Simulation summary

- substrate-free Hf0.5Zr0.5O2 film 6 cation layers thick, cut parallel to the (101) plane of the tetragonal P42/nmc crystal, indexed on a 3.6 × 3.6 × 5.2 Å cell, Hf and Zr in alternate planes, bare: r²SCAN+rVV10 (remark: this method missed its lab check) change from the bulk in the spacing between cation layers 1 and 2 (counted from the surface, mean of both faces) -1.9 %, change from the bulk in the spacing between cation layers 2 and 3 (counted from the surface, mean of both faces) -0.2 %, change from the bulk in the spacing between cation layers 3 and 4 (counted from the surface, mean of both faces) -0.2 %
- amorphous oxide of In and Ga in the atomic ratio 2:1, O atom (bonded to 3 In and 1 Ga; 3.04 Å from the defect) at an O vacancy (charge +2; the missing O was bonded to 1 In and 2 Ga; nearest metals Ga at 2.1 Å, In at 2.4 Å, Ga at 2.6 Å, In at 3.3 Å and In at 3.3 Å): DFT (r2SCAN) (remark: not checked against measurements; a learned potential made the glass; without the cell's charged background, about 0.2 eV higher per unit of positive charge; with the core hole its sign may differ) initial-state O 1s binding-energy shift (relative to its element's mean in the defect-free film) 0.41 eV, initial-state O 1s binding-energy shift (relative to the same atom without the defect) 0.11 eV
- the reaction cyclo[CH(SiH3)CHCHCHCH]* → (Cp)* + SiH3* on Si-terminated TaSi2(10-12): optB88-vdW//rev-vdW-DF2 (remark: the same calculation in rev-vdW-DF2 missed its lab check) energy of the transition state relative to the gas-phase reactant -0.69 eV
- reaction cyclo[CH(Si)CHCHCHCH]* → (Cp)* + Si* on Si-terminated C54-TiSi2(111): harmonic transition-state theory on rev-vdW-DF2 (remark: this method missed its lab check on barriers; the surface itself rearranges) log10 of the forward rate constant in s⁻¹ (200 °C) 11.0, log10 of the forward rate constant in s⁻¹ (300 °C) 11.6, log10 of the forward rate constant in s⁻¹ (400 °C) 12.0, log10 of the backward rate constant in s⁻¹ (300 °C, per site at unit coverages) 9.4
- combined attack of H3PO4 and H3O⁺ on B(OH)2–OSi(OH)3 with B–O bond rupture in water (molecular model of borosilicate glass), 3 further explicit waters, etchant at 1 mol/L, its parts already together, associative path: ωB97M-V/SMD//B3LYP-D4 (remark: this method missed its lab check; in ωB97M-V/SMD it lies below a neighboring minimum, so is no barrier from that side) Gibbs energy of the second transition state relative to the separated reactants (H transfer, 25 °C) 52.9 kJ/mol, Gibbs energy of the third transition state relative to the separated reactants (B-O breaks, 25 °C) 51.7 kJ/mol
- aqueous-phase conversion of CH3COOH and Sn(OH)3(OSn(OH)3) to Sn(OH)3(OC(O)(CH3)) and Sn(OH)4, undissociated molecules at 1 mol/L in pure water, no explicit solvent: ωB97M-V/SMD//B3LYP-D4 (remark: checked against only a few measurements) Gibbs energy of reaction at 25 °C 12.2 kJ/mol, electronic energy of reaction 27.0 kJ/mol
- a-SiBCN (8 at.% H, Si28B24N54C8H10 supercell), reaction Si-N + H2O → Si-OH + H-N of one molecule with one Si-N bond, at one 1.84 Å bond picked for a low transition state, with the attacked Si bonded to 4 N, and the leaving N to 3 Si at angles of 108° and 129° to the bond: r²SCAN+rVV10 (remark: not checked against measurements; the glass is a bond-switching model; this glass's gap and easiest reactions may be those of defects) energy of the molecule beside the bond before it reacts (relative to the free gas and the empty glass) -0.93 eV
- O-deficient, Ba-doped monoclinic Hf0.75Zr0.25O2 (P21/c), 3.12% of cation sites holding Ba and 1.56% of O sites empty for charge neutrality, stress-free, one quasi-random Hf23Zr8BaO63 cell: r²SCAN+rVV10 (remark: not checked against measurements) Hill bulk modulus 174 GPa, Hill shear modulus 97 GPa
- Ti(NMe2)4 adsorbed on Ru(0001), with a full layer of H in fcc hollows, coverage 0.99 per nm², reacted: TiC8H25N4 (with H from the surface, unbound): r²SCAN+rVV10 (remark: not checked against measurements; other products may be lower) reactive adsorption energy from the gas (negative if exothermic) -1.35 eV
- monoclinic WO3 (space group P21/c), Mg on the W site: DFT (r2SCAN) unpaired electrons (charge +2) 0.0, unpaired electrons (charge +1) 1, unpaired electrons (charge -1) 1, unpaired electrons (charge -2) 0.0, unpaired electrons (charge -4) 0.0
- TiN(111)/Hf0.5Zr0.5O2/TiN(111) heterostructure with an orthorhombic Hf0.5Zr0.5O2 layer, model's 26 O atoms bonded to two Hf and one Zr in the orthorhombic Hf0.5Zr0.5O2 in a stack: PBEsol on r²SCAN geometries (remark: atoms' shifts narrowly missed their lab check; one small model of the interface; the stack's own moments are left out; the shift's zero is unsure by a few tenths of an eV) mean initial-state O 1s binding-energy shift (relative to the mean line 3 to 5.5 Å from the metal in the orthorhombic Hf0.5Zr0.5O2) -0.33 eV, lowest initial-state O 1s binding-energy shift (relative to the mean line 3 to 5.5 Å from the metal in the orthorhombic Hf0.5Zr0.5O2) -0.50 eV, highest initial-state O 1s binding-energy shift (relative to the mean line 3 to 5.5 Å from the metal in the orthorhombic Hf0.5Zr0.5O2) -0.06 eV
- NaCl-type GaN with 4.17% Ca and 4.17% Ti substitution on the cation sublattice, stress-free, one quasi-random Ga44Ca2Ti2N48 cell: r²SCAN+rVV10 effective coordination number of N 5.9, mean bond length of N 2.113 Å